Simulation summary

## Si4O5N2 with an amorphous structure, reaction Si-O + H2O → Si-OH + H-O of one molecule with one Si-O bond, single typical site: bond length 1.62 Å, Si under attack with 3 O and 1 N neighbors, departing O with 2 Si neighbors and a bond angle of 124°
PBE0-D3(BJ) on r²SCAN+rVV10 geometries results
remark: a learned potential made the glass
theoretical E_LUMO − E_HOMO at Γ for the starting cell without the molecule: 6.73 eV
theoretical zone-center band gap of the supercell with the intact molecule next to the reaction site: 6.64 eV

## amorphous SiBCN containing 8 atomic percent hydrogen (modeled as Si28B24N54C8H10), reaction Si-C + H2O → Si-OH + H-C of one molecule with one Si-C bond, for one representative 1.9 Å Si–C bond, attacked Si coordinated by 2 N and 2 C, leaving C by 2 B and 2 Si, at 95°, 115° and 130° to the breaking bond
PBE0-D3(BJ) on r²SCAN+rVV10 geometries results
remark: the glass is a bond-switching model; this glass's gap and easiest reactions may be those of defects
theoretical E_LUMO − E_HOMO at Γ for the starting cell without the molecule: 4.30 eV
theoretical zone-center band gap of the supercell with the intact molecule next to the reaction site: 4.32 eV

## amorphous SiO2 with one OH group to six Si (modelled as Si36O75H6), reaction Si-O + HCl → Si-Cl + H-O of one molecule with one Si-O bond, at one 1.64 Å bond picked as typical, with the attacked Si bonded to 4 O, and the leaving O to 2 Si at an angle of 132° to the bond
PBE0-D3(BJ) on r²SCAN+rVV10 geometries results
remark: the glass is a bond-switching model; the highest of 2 saddles
theoretical Γ-point band gap of the cell at the transition state: 6.96 eV

## hydrogenated amorphous silicon, with 10% H (modelled as H12Si108), reaction Si-Si + H2O → Si-OH + H-Si of one molecule with one Si-Si bond, at one 2.43 Å bond picked for a low transition state and for a low product, with the attacked Si bonded to 4 Si, and the leaving Si to 4 Si at angles of 62°, 91° and 119° to the bond
PBE0-D3(BJ) on r²SCAN+rVV10 geometries results
remark: a learned potential made the glass
theoretical E_LUMO − E_HOMO at Γ for the starting cell without the molecule: 2.23 eV
theoretical zone-center band gap of the supercell with the intact molecule next to the reaction site: 2.24 eV
theoretical Γ-point electronic gap of the cell in the reaction's final state: 2.24 eV

## Si3N4 with an amorphous structure, reaction Si-N + H2 → Si-H + H-N of one molecule with one Si-N bond, at a typical 1.74 Å bond making Si–N–Si angles of 93° and 145°, target Si bonded to 4 N, leaving N to 3 Si
PBE0-D3(BJ) on r²SCAN+rVV10 geometries results
remark: a learned potential made the glass
theoretical E_LUMO − E_HOMO at Γ for the starting cell without the molecule: 5.20 eV
theoretical zone-center band gap of the supercell with the intact molecule next to the reaction site: 5.18 eV

## BPSG (Si28B6P4O75 model, Si:B:P = 14:3:2), reaction Si-O + NH3 → Si-NH2 + H-O of one molecule with one Si-O bond, for one reaction site picked to give a low-energy transition state, where O joining 1 P and 1 Si at 151° is displaced from Si bonded to 4 O, breaking a 1.63 Å bond
r²SCAN+rVV10 results
remark: the glass is a bond-switching model
theoretical E_LUMO − E_HOMO at Γ for the starting cell without the molecule: 5.78 eV
theoretical zone-center band gap of the supercell with the intact molecule next to the reaction site: 5.61 eV
theoretical Γ-point band gap of the cell at the transition state: 4.59 eV
theoretical Γ-point electronic gap of the cell in the reaction's final state: 5.40 eV

## amorphous SiO2 (low density), reaction Si-O + HF → Si-F + H-O of one molecule with one Si-O bond, attack on Si bonded to 4 O, cleaving one typical 1.61 Å bond to O that bridges 2 Si at 146°
PBE0-D3(BJ) on r²SCAN+rVV10 geometries results
remark: the glass is a bond-switching model
theoretical E_LUMO − E_HOMO at Γ for the starting cell without the molecule: 8.24 eV
theoretical zone-center band gap of the supercell with the intact molecule next to the reaction site: 8.23 eV

## SiN:H (Si-rich, amorphous, H content 13 at.%, model Si52N56H16), reaction Si-H + HF → Si-F + H2 of one molecule with one Si-H bond, at one 1.47 Å Si–H bond selected for a low transition-state energy, attacked Si coordinated by 1 H and 3 N, leaving H by 1 Si
PBE0-D3(BJ) on r²SCAN+rVV10 geometries results
remark: the glass is a bond-switching model
theoretical E_LUMO − E_HOMO at Γ for the starting cell without the molecule: 4.08 eV
theoretical zone-center band gap of the supercell with the intact molecule next to the reaction site: 4.10 eV
theoretical Γ-point electronic gap of the cell in the reaction's final state: 4.08 eV

## Si44N62H26 model of a-SiN:H with 20% hydrogen content, reaction Si-H + CH3OH → Si-OCH3 + H2 of one molecule with one Si-H bond, one representative site, reacting bond 1.47 Å, attacked Si coordinated by H (1.47 Å) and 3 N (1.69, 1.70, 1.71 Å), leaving H by 1 Si
PBE0-D3(BJ) on r²SCAN+rVV10 geometries results
remark: the glass is a bond-switching model
theoretical E_LUMO − E_HOMO at Γ for the starting cell without the molecule: 5.20 eV
theoretical zone-center band gap of the supercell with the intact molecule next to the reaction site: 5.19 eV
theoretical Γ-point band gap of the cell at the transition state: 5.24 eV
theoretical Γ-point electronic gap of the cell in the reaction's final state: 5.25 eV

## organosilicate glass (SiCOH) with one methyl group to each Si (modelled as Si22C22O33H66), reaction Si-CH3 + HCl → Si-Cl + CH4 of one molecule with one Si-CH3 bond, at one 1.84 Å bond picked as typical, with the attacked Si bonded to 3 O and 1 C, and the leaving C to 3 H and 1 Si at angles of 110°, 111° and 112° to the bond
r²SCAN+rVV10 results
remark: the glass is a bond-switching model
theoretical E_LUMO − E_HOMO at Γ for the starting cell without the molecule: 5.91 eV
theoretical zone-center band gap of the supercell with the intact molecule next to the reaction site: 5.95 eV
theoretical Γ-point band gap of the cell at the transition state: 4.59 eV
theoretical Γ-point electronic gap of the cell in the reaction's final state: 5.89 eV

## hydrogenated a-SiCN containing 39 atom % H (Si36N22C28H54 supercell), reaction Si-N + HBr → Si-Br + H-N of one molecule with one Si-N bond, for one typical Si–N bond of length 1.77 Å, Si bound to 3 N and 1 C, departing N bound to 3 Si, Si–N–Si angles of 118° and 122° to this bond
PBE0-D3(BJ) on r²SCAN+rVV10 geometries results
remark: the glass is a bond-switching model; the highest of 2 saddles
theoretical Γ-point band gap of the cell at the transition state: 5.58 eV

## Si27C18O45H54 model of organosilicate glass (SiCOH) with a methyl-to-silicon ratio of 2:3, reaction Si-CH3 + HCl → Si-Cl + CH4 of one molecule with one Si-CH3 bond, attack on Si bonded to 3 O and 1 C, cleaving one 1.84 Å bond to C that carries 3 H and 1 Si, at 109°, 112° and 112° to that bond, site chosen for low TS energy
PBE0-D3(BJ) on r²SCAN+rVV10 geometries results
remark: the glass is a bond-switching model
theoretical E_LUMO − E_HOMO at Γ for the starting cell without the molecule: 7.97 eV
theoretical zone-center band gap of the supercell with the intact molecule next to the reaction site: 8.08 eV
theoretical Γ-point band gap of the cell at the transition state: 6.38 eV
theoretical Γ-point electronic gap of the cell in the reaction's final state: 8.00 eV